DFT results

| formula | theory | NH$_3$ binding energy (BE) [kJ/mol] | H$_2$O binding energy (BE) [kJ/mol] | density [g/cm^3] | PLD [Å] |
|---|---|---|---|---|---|
| H-form Sn-GaPO$_4$ (ATO) | The DFT code (rVV10) | 112 | 89.6 | 2.99 | 3.8 |